Simulation summary

Task: estimate the HSE result for La6Cu2SiGeSe14 [P3].
Answer: calculated band gap 2.31 eV

Task: estimate the HISS+SOC result for Cu2ZnGeTe4 [I-4] (+2% uniaxial strain along [100], other dimensions held).
Answer: calculated band gap 0.75 eV